| formula | symmetry | theory | result |
|---|---|---|---|
| KAuZrS3 | P21/m | DFT-r2SCAN | average Bader volume of K 21.2 Å3; average Bader volume of Au 21.9 Å3; average Bader volume of Zr 12.5 Å3; average Bader volume of S 29.2 Å3 |
| Co3NiPt4 | I4/mmm | DFT-r2SCAN | average volume per atom 13.3 Å3/atom |